DFT results

According to DFT-PBEsol, a neutral Cu interstitial in CuAg7O4 (R-3m) (24-atom cell) has a displacement d_max of the most displaced host atom of 1.101 Å. At the DFT (r2SCAN) level, F substituting for O (next to 2 Mn) in Ba2MnFeO6 (P4/mmm) (4.17% F) shows an electronic density of states near the Fermi level (within about 0.4 eV) of 0.133 states/eV per atom, a DOS spin polarization near EF of 70.51 %, a total spin moment ms of the cell of 28.99 μB and a maximum spin magnetic moment on a single atom of 3.254 μB. At the DFT-PBE level, a neutral O vacancy in cubic BaZrO3 (Pm-3m) (40-atom cell) (remark: doubtful: the moment doesn't fit the electron count, so bands are partly filled on this k-mesh) shows a total spin moment ms of the cell of 0.695 μB and a maximum spin magnetic moment on a single atom of 0.031 μB. At the WC level, a (010)-oriented surface of orthorhombic IrGe (Pnma, No. 62) (5.3 Å film) (remark: doubtful: it includes the strain energy of another functional's geometry) shows a surface energy γ of 1.9 J/m². At the DFT-PBEsol level, a (110)-oriented surface of tetragonal WMo2 (I4/mmm, No. 139) (11.1 Å film) shows a surface energy γ of 3.3 J/m². According to DFT-PBE, orthorhombic ordered In0.2Ga0.8P (Imm2, No. 44) has a volume per atom of 22 A^3/atom. According to DFT-PBE, a 2D form of SnO has an E_vac − E_VBM of 5.4 eV. According to DFT-PBEsol, the (110) surface of ScVAl2 (Pmmm) (4.6 Å film) has an electronic density of states near the Fermi level (within about 0.2 eV) of 0.910 states/eV per atom. According to PBE+D3(BJ), CuPt-ordered InGaAs2 (R3m) (under +0.8% of biaxial strain in the (0001) plane ({111} on the underlying cubic axes)) has a calculated E_LUMO − E_HOMO of 0.031 eV. According to r²SCAN+rVV10, the (001) surface of Cr2TiS4 (C2/m) (10.6 Å film) has an electronic density of states near the Fermi level (within about 0.2 eV) of 0.612 states/eV per atom, a DOS spin polarization near EF of 69.94 % and a maximum spin magnetic moment on a single atom of 2.572 μB. At the optB88-vdW level, a (001)-oriented surface of orthorhombic WMo2Si6 (C222, No. 21) (19.7 Å film) (remark: doubtful: it includes the strain energy of another functional's geometry) shows a surface energy γ of 2.0 J/m². At the DFT-PBE level, Ga2Al3P2As3 (Imm2) shows a ΔHf of -0.5 eV per atom. According to hybrid DFT (HSE06), the (100) surface of Si3Ge2Sn (Imm2) (6.1 Å film, hydrogen-capped) has an E_vac − E_VBM of 5.0 eV. At the WC level, a (100)-oriented surface of tetragonal In2AlSb3 (I-4m2, No. 119) (4.5 Å film) shows an E_vac − E_VBM of 4.7 eV. According to DFT (r2SCAN), trigonal ordered Hf0.5Zr0.25Ti0.25Se2 (P-3m1, No. 164) has an electronic density of states near the Fermi level (within about 0.4 eV) of 0.114 states/eV per atom. According to DFT-PBEsol, the (100) surface of CeRh2P2 (P4/nmm) (8.2 Å film) has an electronic density of states near the Fermi level (within about 0.2 eV) of 1.184 states/eV per atom. At the DFT-PBEsol level, a 2D form of rhombohedral ScSbSTe2 (R3m, No. 160) (1 layer) (remark: doubtful) shows an electron affinity χ of 3.4 eV. According to PET-OMat-S (machine-learned potential), Zn4SnGeSi2N8 (P1) has a K0 of 163 GPa. According to DFT-PBE, a (11-20)-oriented surface of hexagonal BaSi2 (P6/mmm, No. 191) (8.1 Å film) (remark: doubtful: it includes the strain energy of another functional's geometry) has a surface energy γ of 0.3 J/m². According to DFT-PBEsol, a Co-on-Cr substitution (CoCr) in O3-type NaCrS2 (R-3m, No. 166) (1 in 7) has a lattice parameter along the a axis of 3.515 Å, a c of 19.23 Å, an average distance from the dopant site to its 6 nearest neighbors of 2.294 Å and a relative change in volume per atom of -1.437 %. According to DFT-PBEsol, a (111)-oriented surface of L12 Ni3Mn (6.1 Å film) has an electron work function of 5.0 eV. According to DFT-PBE, a neutral N vacancy (site 1 of 2) in β-Si3N4 (P63/m) (28-atom cell, N-rich) has a formation energy of 5.6 eV. At the AM05 level, trigonal InGa3Al2As6 (P3m1, No. 156) shows a calculated E_LUMO − E_HOMO of 0.140 eV. According to PBE+D3(BJ), a sheet of MoSeTe (P21/m) (3 layers) has an electron work function of 4.6 eV.